Calculated properties

compound  symmetry  method  density of states within about 0.4 eV of the Fermi level [states/eV per atom]
cubic HgPdMgLi  F-43m  DFT (PBE)  0.337